[r2SCAN+rVV10] ThOsH6 (R-3m), under biaxial strain of +1% in the (10-10) plane: volume = 8.7 Å³ per atom
[r2SCAN] ordered Cd0.8Mg0.2S (I-4m2): energy of formation = -0.99 eV per atom
[r2SCAN+SOC] Y2Ir2Cu (Immm), under uniaxial strain of -1.5% in the [010] direction: volume = 19.5 Å³ per atom
[rev-vdW-DF2] Y2CuNi (P4/mmm): volume = 19.7 Å³ per atom
[HSE06] Sr2Ge (Fm-3m), -0.5% uniaxial strain along [111]: calculated band gap = 0.76 eV
[HSE06] WFe (Cmmm): volume = 12.9 Å³ per atom
[PBEsol] Rb3AuI2 (I4/mmm): hole mass (harmonic mean over directions) = 1.819 m_e, shear modulus (Hill average) = 5.18 GPa, Young's modulus (Hill average) = 13.43 GPa, elastic constant C11 = 17.71 GPa, elastic constant C12 = 12.50 GPa
[r2SCAN] GdScO2 (R-3m), at 8 GPa: volume = 16.4 Å³ per atom